DFT results

MgCaC2N4 (P2/m); hybrid DFT (HSE06) (remark: doubtful: it includes the strain energy of another functional's geometry); mixing energy relative to MgCN2 and CaCN2 in the R-3m structure 30.84 meV atom⁻¹